1. Pd5Pt7Zn2Al2 in I-42m: PET-OMat-S (machine-learned potential) enthalpy of formation -0.50 eV/atom
2. YSc2N3 in P-3m1: DFT-PBEsol (remark: doubtful: it includes the strain energy of another functional's geometry) enthalpy of formation -2.00 eV/atom
3. Ti3Co3SiGe2 in P-6: DFT-PBEsol enthalpy of formation -0.73 eV/atom
4. WMoS4 in Cm: PET-MAD-S 1.6+D3(BJ) (machine-learned potential) enthalpy of formation -1.04 eV/atom
5. SnSi7C4Ge4 in P3m1: DFT-r2SCAN (remark: doubtful: it includes the strain energy of another functional's geometry) enthalpy of formation 0.36 eV/atom
6. VSn4S10 in C2/m: PET-OMat-S+D3(BJ) (machine-learned potential) enthalpy of formation -0.58 eV/atom
7. TiSnO4 in Pmn21: MACE-MPA-0 (machine-learned potential) enthalpy of formation -2.48 eV/atom
8. MgGeSi2O6 in R3: DFT (LDA) enthalpy of formation -2.62 eV/atom
9. Sc3CuS3Se2 in P-62m: MACE-MPA-0 (machine-learned potential) enthalpy of formation -1.19 eV/atom
10. Pt4GeSi3 in Pm: PET-OMAD-S (machine-learned potential) enthalpy of formation -0.68 eV/atom
11. SnGeO4 in Cmmm: SCAN (remark: doubtful: it includes the strain energy of another functional's geometry) enthalpy of formation -1.83 eV/atom
12. SrLaCuBO5 in P4bm: DFT-PBEsol enthalpy of formation -2.57 eV/atom
13. MnIrB4 in Pmm2: DFT-PBE enthalpy of formation -0.26 eV/atom
14. 2H-tungsten(IV) telluride: SCAN (remark: doubtful: it includes the strain energy of another functional's geometry) enthalpy of formation -0.01 eV/atom; vs observed: WTe2 (Pmn21): formation enthalpy -38 kJ/mol (single crystal, 298.15 K, fluorine combustion calorimetry)
15. ferroelectric orthorhombic zirconium(IV) oxide: DFT (LDA) (remark: doubtful: it includes the strain energy of another functional's geometry) enthalpy of formation -3.82 eV/atom; vs observed: ZrO2 (α, P21/c): formation enthalpy -1094 kJ/mol (298 K)
16. GeSn2SiO8 in P3: MACE-MPA-0+D3(BJ) (machine-learned potential) enthalpy of formation -1.90 eV/atom
17. TlAlPAs in P3m1: DFT-PBEsol enthalpy of formation -0.11 eV/atom
18. lanthanum yttriate in P-3m1: DFT-PBE (remark: doubtful: it includes the strain energy of another functional's geometry) enthalpy of formation -3.46 eV/atom
19. BiSb3Se2Te4 in Pm, sheet, 1 layer: MACE-MPA-0+D3(BJ) (machine-learned potential) enthalpy of formation -0.16 eV/atom
20. Sn2SiGe3 in Cm: PET-OMat-S (machine-learned potential) enthalpy of formation 0.06 eV/atom
21. zinc blende niobium(III) nitride: DFT-r2SCAN enthalpy of formation -0.86 eV/atom; vs observed: NbN (phase not stated): formation enthalpy -59 kcal/mol (298 K)
22. TiV3Pd4Si4 in Pm: DFT-PBEsol enthalpy of formation -0.65 eV/atom
23. HfZrS4 in C2/m, 2D sheet, 1-layer: r2SCAN+rVV10 (remark: doubtful: it includes the strain energy of another functional's geometry) enthalpy of formation -1.80 eV/atom
24. Ti2NbVO8 in C222: DFT-PBE (remark: doubtful: it includes the strain energy of another functional's geometry) enthalpy of formation -2.76 eV/atom